an O vacancy in amorphous InGaZnO4 (cooled at 3 K/ps), mean over sites by r2SCAN (remark: a learned potential made the glass; probably too shallow; leaves out levels buried in the valence band, so may be too shallow; some of its traps are shallow in r2SCAN, and may ionise in a larger cell) => E_d − E_C (filled KS defect level), q = 0 -0.84 eV